{"formula": "InGa", "sg": "R-3m", "xc": "PBEsol", "theoretical density [g/cc]": 6.955, "mean nearest-neighbour (NN) spacing [Å]": 3.020, "length of lattice vector a [Å]": 3.292, "lattice parameter c [Å]": 14.08, "shortest distance between gallium and a neighbouring atom [Å]": 3.020}
{"formula": "GeHf2O6", "sg": "#164", "xc": "r2SCAN", "theoretical density [g/cc]": 9.590, "mean nearest-neighbour (NN) spacing [Å]": 2.088, "length of lattice vector a [Å]": 3.517, "lattice parameter c [Å]": 8.495, "average nearest-neighbor distance at the 8-coordinate Ge site [Å]": 2.085}
{"formula": "C3GeMo3Sn", "sg": "#156", "xc": "rVV10", "theoretical density [g/cc]": 6.312, "mean nearest-neighbour (NN) spacing [Å]": 2.239, "length of lattice vector a [Å]": 3.503, "lattice parameter c [Å]": 12.76, "mean first-shell distance at the Mo site [Å]": 2.050}
{"formula": "Ca2TiMnO6", "sg": "P4/mmm", "xc": "LDA", "remark": "not the ground state", "theoretical density [g/cc]": 4.407, "mean nearest-neighbour (NN) spacing [Å]": 2.003, "length of lattice vector a [Å]": 3.755, "lattice parameter c [Å]": 7.453, "average nearest-neighbor distance at the 12-coordinate Ca site [Å]": 2.649}